EuAgBi (P63mc) was studied in DFT-HSE06, where its mean density of states in a window of roughly ±0.2 eV centred on E_F equals 0.022 states/eV per atom, its spin polarisation near the Fermi level equals 91.46 % and its maximum site-projected spin moment equals 6.995 μ_B.
LaWO4 (Cmmm) was studied in PBEsol+U, where its mean density of states in a window of roughly ±0.2 eV centred on E_F equals 0.387 states/eV per atom.